Computed values

r2SCAN gives Y5Zr (Cm) a second-order elastic constant C44 of 28.9 GPa, a second-order elastic constant C55 of 29.3 GPa, a second-order elastic constant C66 of 30.3 GPa, a second-order elastic constant C15 of -1.6 GPa, a second-order elastic constant C25 of 5.3 GPa and a second-order elastic constant C35 of 5.0 GPa.
r2SCAN predicts that V2Mo5 (C2/m) has a second-order elastic constant C44 of 83.8 GPa, a second-order elastic constant C55 of 106 GPa, a second-order elastic constant C66 of 83.1 GPa, a second-order elastic constant C15 of -34.2 GPa, a second-order elastic constant C25 of -1.5 GPa and a second-order elastic constant C35 of 33.7 GPa.
r2SCAN gives monoclinic Gd₂CoGe₂ (C2/m, No. 12) a second-order elastic constant C44 of 68.7 GPa, a second-order elastic constant C55 of 53.8 GPa, a second-order elastic constant C66 of 68.3 GPa, a second-order elastic constant C15 of -10.4 GPa, a second-order elastic constant C25 of 2.6 GPa and a second-order elastic constant C35 of 3.0 GPa.
r2SCAN gives BaCuO2 (Cmcm) a second-order elastic constant C11 of 104 GPa, a second-order elastic constant C12 of 67.9 GPa, a second-order elastic constant C13 of 46.6 GPa, a second-order elastic constant C22 of 193 GPa, a second-order elastic constant C23 of 72.4 GPa and a second-order elastic constant C33 of 168 GPa.
r2SCAN predicts that cubic Ca₃Pb (Pm3̄m, No. 221) has a second-order elastic constant C11 of 63.1 GPa, a second-order elastic constant C12 of 12.8 GPa and a second-order elastic constant C44 of 31.5 GPa.
r2SCAN gives orthorhombic Sr₂ZnSnS₅ (Cmc2₁, No. 36) a second-order elastic constant C44 of 26.0 GPa, a second-order elastic constant C55 of 31.8 GPa and a second-order elastic constant C66 of 27.0 GPa.
r2SCAN predicts that Pd2Ag5 (C2/m) has a second-order elastic constant C11 of 177 GPa, a second-order elastic constant C12 of 111 GPa, a second-order elastic constant C13 of 85.9 GPa, a second-order elastic constant C22 of 154 GPa, a second-order elastic constant C23 of 108 GPa and a second-order elastic constant C33 of 179 GPa.
r2SCAN gives hexagonal Ti₆IrSe₂ (P6̄2m, No. 189) a second-order elastic constant C11 of 244 GPa, a second-order elastic constant C12 of 112 GPa, a second-order elastic constant C13 of 101 GPa, a second-order elastic constant C33 of 222 GPa and a second-order elastic constant C44 of 83.5 GPa.
r2SCAN gives monoclinic Ca₃In₂Ga₂ (C2/m, No. 12) a second-order elastic constant C46 of 3.5 GPa.
r2SCAN+U gives triclinic Mg₃V₅O₄(BO₃)₄ (P1, No. 1) a second-order elastic constant C44 of 106 GPa, a second-order elastic constant C55 of 48.9 GPa, a second-order elastic constant C66 of 56.0 GPa, a second-order elastic constant C14 of -4.3 GPa, a second-order elastic constant C15 of 0.8 GPa and a second-order elastic constant C16 of -1.8 GPa.
r2SCAN+U gives monoclinic La₂ZnMnO₆ (C2/m, No. 12) a second-order elastic constant C11 of 288 GPa, a second-order elastic constant C12 of 109 GPa, a second-order elastic constant C13 of 123 GPa, a second-order elastic constant C22 of 296 GPa, a second-order elastic constant C23 of 113 GPa and a second-order elastic constant C33 of 285 GPa.
r2SCAN gives triclinic Mg₈Al₃ (P1̄, No. 2) a second-order elastic constant C45 of 1.0 GPa, a second-order elastic constant C46 of -5.0 GPa and a second-order elastic constant C56 of 1.1 GPa.
r2SCAN+rVV10 predicts that triclinic C₂H₁₆N₄O₁₈P₂U₂ (P1̄, No. 2) has a second-order elastic constant C44 of 11.0 GPa, a second-order elastic constant C55 of 10.4 GPa, a second-order elastic constant C66 of 8.1 GPa, a second-order elastic constant C14 of 3.3 GPa, a second-order elastic constant C15 of -5.8 GPa and a second-order elastic constant C16 of 1.3 GPa.
r2SCAN predicts that orthorhombic ZrPd₄Pt₃ (Immm, No. 71) has a second-order elastic constant C44 of 92.6 GPa, a second-order elastic constant C55 of 112 GPa and a second-order elastic constant C66 of 98.3 GPa.
r2SCAN predicts that rhombohedral Mg₃Sn₄ (R3̄m, No. 166) (remark: elastically unstable) has a second-order elastic constant C11 of 48.5 GPa, a second-order elastic constant C12 of 49.6 GPa, a second-order elastic constant C13 of 38.9 GPa, a second-order elastic constant C33 of 56.4 GPa, a second-order elastic constant C44 of 3.1 GPa and a second-order elastic constant C14 of -5.7 GPa.
r2SCAN gives orthorhombic SrTiSi₂O₇ (Cmcm, No. 63) a second-order elastic constant C44 of 30.9 GPa, a second-order elastic constant C55 of 79.5 GPa and a second-order elastic constant C66 of 17.5 GPa.
r2SCAN gives Yb2Sn2O7 (Fd-3m) a second-order elastic constant C11 of 341 GPa, a second-order elastic constant C12 of 108 GPa and a second-order elastic constant C44 of 95.0 GPa.
r2SCAN+rVV10 predicts that C5H8N10 (P21) has a second-order elastic constant C11 of 17.3 GPa, a second-order elastic constant C12 of 11.6 GPa, a second-order elastic constant C13 of 11.9 GPa, a second-order elastic constant C22 of 25.4 GPa, a second-order elastic constant C23 of 19.5 GPa and a second-order elastic constant C33 of 25.8 GPa.
r2SCAN+rVV10 predicts that monoclinic Pd₂N₂F₃ (C2/m, No. 12) has a second-order elastic constant C44 of 2.1 GPa, a second-order elastic constant C55 of 29.8 GPa, a second-order elastic constant C66 of 5.3 GPa, a second-order elastic constant C15 of 27.3 GPa, a second-order elastic constant C25 of 3.2 GPa and a second-order elastic constant C35 of 47.6 GPa.
r2SCAN gives tetragonal Nd₂Ni₂In (P4/mbm, No. 127) a second-order elastic constant C11 of 107 GPa, a second-order elastic constant C12 of 59.4 GPa, a second-order elastic constant C13 of 63.2 GPa, a second-order elastic constant C33 of 105 GPa, a second-order elastic constant C44 of 44.1 GPa and a second-order elastic constant C66 of 39.9 GPa.
r2SCAN predicts that monoclinic ZrTiO₄ (zirconium titanate) (P2₁/c, No. 14) has a second-order elastic constant C11 of 324 GPa, a second-order elastic constant C12 of 176 GPa, a second-order elastic constant C13 of 153 GPa, a second-order elastic constant C22 of 283 GPa, a second-order elastic constant C23 of 169 GPa and a second-order elastic constant C33 of 421 GPa.
r2SCAN predicts that trigonal La₂Pd₆Al (P3̄m1, No. 164) has a second-order elastic constant C11 of 191 GPa, a second-order elastic constant C12 of 84.6 GPa, a second-order elastic constant C13 of 85.3 GPa, a second-order elastic constant C33 of 155 GPa, a second-order elastic constant C44 of 29.8 GPa and a second-order elastic constant C14 of 8.5 GPa.
r2SCAN+U gives cubic Ba₂CaFeO₆ (Fm3̄m, No. 225) a second-order elastic constant C11 of 220 GPa, a second-order elastic constant C12 of 67.1 GPa and a second-order elastic constant C44 of 53.8 GPa.
r2SCAN predicts that tetragonal TiNi₅Ga₂ (I4/mmm, No. 139) has a second-order elastic constant C11 of 276 GPa, a second-order elastic constant C12 of 139 GPa, a second-order elastic constant C13 of 165 GPa, a second-order elastic constant C33 of 250 GPa, a second-order elastic constant C44 of 124 GPa and a second-order elastic constant C66 of 113 GPa.
r2SCAN gives tetragonal ScPd₅In₄ (P4/mmm, No. 123) a second-order elastic constant C11 of 150 GPa, a second-order elastic constant C12 of 121 GPa, a second-order elastic constant C13 of 116 GPa, a second-order elastic constant C33 of 159 GPa, a second-order elastic constant C44 of 54.8 GPa and a second-order elastic constant C66 of 62.5 GPa.
r2SCAN gives monoclinic hafnium molybdate (C2/c, No. 15) a second-order elastic constant C44 of 52.1 GPa, a second-order elastic constant C55 of 50.8 GPa, a second-order elastic constant C66 of 75.1 GPa, a second-order elastic constant C15 of 7.3 GPa, a second-order elastic constant C25 of 20.1 GPa and a second-order elastic constant C35 of -2.9 GPa.
r2SCAN predicts that TaMnP (Pnma) has a second-order elastic constant C11 of 372 GPa, a second-order elastic constant C12 of 181 GPa, a second-order elastic constant C13 of 89.6 GPa, a second-order elastic constant C22 of 336 GPa, a second-order elastic constant C23 of 129 GPa and a second-order elastic constant C33 of 315 GPa.
r2SCAN+rVV10 gives CrTiSe4 (P2/m) a second-order elastic constant C46 of 5.2 GPa.
r2SCAN gives bixbyite-type aluminium oxide a second-order elastic constant C11 of 447 GPa, a second-order elastic constant C12 of 129 GPa and a second-order elastic constant C44 of 131 GPa.
r2SCAN gives monoclinic RbSb₂O₄(PO₄) (C2/c, No. 15) a second-order elastic constant C11 of 122 GPa, a second-order elastic constant C12 of 54.0 GPa, a second-order elastic constant C13 of 50.6 GPa, a second-order elastic constant C22 of 206 GPa, a second-order elastic constant C23 of 65.6 GPa and a second-order elastic constant C33 of 186 GPa.
r2SCAN+rVV10 gives triclinic C₁₆H₇CuN₉ (P1̄, No. 2) a second-order elastic constant C44 of 8.4 GPa, a second-order elastic constant C55 of 12.6 GPa, a second-order elastic constant C66 of 5.7 GPa, a second-order elastic constant C14 of -2.8 GPa, a second-order elastic constant C15 of 3.3 GPa and a second-order elastic constant C16 of 0.0 GPa.
r2SCAN gives monoclinic Ca₂YAgS₄ (P2/m, No. 10) a second-order elastic constant C11 of 122 GPa, a second-order elastic constant C12 of 40.5 GPa, a second-order elastic constant C13 of 48.6 GPa, a second-order elastic constant C22 of 123 GPa, a second-order elastic constant C23 of 42.8 GPa and a second-order elastic constant C33 of 103 GPa.